Simulation summary

At the SevenNet-l3i5 (machine-learned potential) level, ThFeSe3 [#63] shows an E_form of -1.1 eV per atom. At the LDA level, Cd5S3Se2 [#160] shows an E_form of -0.6 eV per atom. According to rev-vdW-DF2, Ba2SbNbO6 [#25] has an E_form of -2.6 eV per atom. According to r2SCAN, Sr2LaTaO6 [P4/mmm] has an E_form of -3.0 eV per atom.